DFT results

With DFT (r2SCAN), we obtain for a two-dimensional (2D) nanosheet of CdH₂O₂ a lattice constant a of 3.521 Å and a height between the outermost atoms of 4.137 Å.
With DFT-PBEsol, we obtain for 4H-ZnSe a lattice constant a of 3.984 Å, a lattice constant c of 13.05 Å, a density of 5.348 g/cm³, a mean distance to the nearest neighbour of 2.440 Å, a shortest distance from Se to its first shell of neighbours of 2.440 Å and a longest distance from Se to its first shell of neighbours of 2.447 Å. When ZnSe (zincblende, F-43m) is measured, the density is 5.262 g/cm³.
Calculations on HfCoNi2Si4 (Pm) (at 5 GPa) with DFT-PBEsol yield a lattice constant a of 5.198 Å, a lattice constant b of 3.646 Å, a lattice constant c of 5.378 Å, a density of 7.788 g/cm³, a mean distance to the nearest neighbour of 2.305 Å and a shortest distance from Si to its first shell of neighbours of 2.184 Å.
With PBE+D3(BJ), we obtain for VSSe (#156) (-0.8% (0001) biaxial strain) a lattice constant a of 3.197 Å, a lattice constant c of 17.48 Å, a density of 5.215 g/cm³, a mean distance to the nearest neighbour of 2.389 Å, a shortest distance from S to its first shell of neighbours of 2.322 Å and a longest distance from S to its first shell of neighbours of 2.346 Å.
With DFT (r2SCAN), we obtain for BeZnSTe (Cm) (-0.8% biaxial strain in the (001) plane) a lattice constant a of 12.59 Å, a lattice constant b of 3.871 Å, a lattice constant c of 6.863 Å, a density of 4.713 g/cm³, a mean distance to the nearest neighbour of 2.260 Å and a shortest distance from S to its first shell of neighbours of 2.113 Å.
With DFT (r2SCAN), we obtain for Ir₂Si (#194) (at 20 gigapascals) a lattice constant a of 4.096 Å, a lattice constant c of 5.326 Å, a density of 17.70 g/cm³, a mean distance to the nearest neighbour of 2.464 Å, a shortest distance from Si to its first shell of neighbours of 2.365 Å and a longest distance from Si to its first shell of neighbours of 2.365 Å. Measurements on Ir2Si (Pnma) at ambient pressure find a density of 17.066 g/cm³ (X-ray).
With rev-vdW-DF2, we obtain for Mo₄SSe₇ (#6) (-0.75% (001) biaxial strain) a lattice constant a of 5.645 Å, a lattice constant b of 3.261 Å, a lattice constant c of 13.00 Å, a density of 6.721 g/cm³, a mean distance to the nearest neighbour of 2.502 Å and a shortest distance from Se to its first shell of neighbours of 2.530 Å.
With DFT-PBEsol, we obtain for PbZnTe₂ (#166) a lattice constant a of 4.231 Å, a lattice constant c of 21.28 Å, a density of 7.970 g/cm³ and a mean distance to the nearest neighbour of 2.947 Å.
With DFT-PBEsol, we obtain for NbW₂Mo (#35) (-3% (010) biaxial strain) a lattice constant a of 3.076 Å, a lattice constant b of 4.618 Å, a lattice constant c of 8.710 Å, a density of 14.94 g/cm³, a mean distance to the nearest neighbour of 2.646 Å and a shortest distance from W to its first shell of neighbours of 2.629 Å.
With DFT-PBE, we obtain for KLiTa₂O₆ (#146) (-1.2% (0001) biaxial strain) a lattice constant a of 5.566 Å, a lattice constant c of 14.13 Å, a density of 6.622 g/cm³, a mean distance to the nearest neighbour of 2.019 Å, a shortest distance from K to its first shell of neighbours of 2.677 Å and a longest distance from K to its first shell of neighbours of 2.963 Å.
Calculations on Ga3AlN4 (Cm) with DFT (r2SCAN) yield a lattice constant a of 11.65 Å, a lattice constant b of 3.164 Å, a lattice constant c of 5.477 Å, a density of 5.449 g/cm³, a mean distance to the nearest neighbour of 1.918 Å and a β of the conventional cell of 118.0 °.
Calculations on WTiO₄ (#65) (+2% (010) biaxial strain) with DFT-PBE yield a lattice constant a of 6.818 Å, a lattice constant b of 6.865 Å, a lattice constant c of 2.933 Å, a density of 7.154 g/cm³, a mean distance to the nearest neighbour of 2.013 Å and a shortest distance from W to its first shell of neighbours of 2.007 Å.
Calculations on CuMg (Pm-3m) with DFT (r2SCAN) yield a lattice constant a of 3.115 Å, a density of 4.825 g/cm³, a mean distance to the nearest neighbour of 2.698 Å, a shortest distance from Mg to its first shell of neighbours of 2.698 Å and a longest distance from Mg to its first shell of neighbours of 2.698 Å.
Calculations on Li₃Fe₃TeO₈ (#166) (+1.6% uniaxial deformation along [0001]) with DFT-PBEsol yield a lattice constant a of 6.031 Å, a lattice constant c of 14.90 Å, a density of 4.713 g/cm³, a mean distance to the nearest neighbour of 2.032 Å, a shortest distance from Li to its first shell of neighbours of 2.167 Å and a longest distance from Li to its first shell of neighbours of 2.226 Å.
With PBE+U, we obtain for HgCo₅O₈ (#216) a lattice constant a of 8.339 Å.
Calculations on Ga₃O₄ (#227) with DFT-PBE yield a lattice constant a of 8.612 Å, a density of 5.681 g/cm³ and a mean distance to the nearest neighbour of 2.051 Å.